1. the reaction Ir(acac)(CO)2* → Ir(CH3C(O)CC(CH3)O)(CO)2* + H* on Ir(211) precovered with 1.6 acac per nm², 1.82 nm² cell, acac: acetylacetonate: r2SCAN+rVV10//rev-vdW-DF2 (remark: the same calculation in rev-vdW-DF2 missed its lab check on clean surfaces' barriers; the layer rearranges into a higher form than its reference, and a lower one may exist; the layer has a lower arrangement that the search missed; the search may have missed a lower arrangement of the layer) intrinsic activation energy of the surface step, from the adsorbed reactant 0.43 eV
2. the reaction cyclo[CH2CH2CH2CH2CH]* → cyclo[CH2CH2CH2CHCH]* + H* on Hf/N-terminated HfN(100): optB88-vdW//rev-vdW-DF2 (remark: the same calculation in rev-vdW-DF2 missed its lab check) intrinsic activation energy of the surface step, from the adsorbed reactant 0.97 eV